First-principles data

| Formula | Symmetry | Method | Band-gap shift per unit pressure [meV/GPa] | Theoretical dE_g/d ln V [eV] | Theoretical change in the smallest direct energy gap per unit volumetric strain [eV] | Bulk modulus (K) [GPa] |
|---|---|---|---|---|---|---|
| C10H9ClN2O | P-1 | r2SCAN+rVV10 | -136 | 1.64 | 1.58 | 12.1 |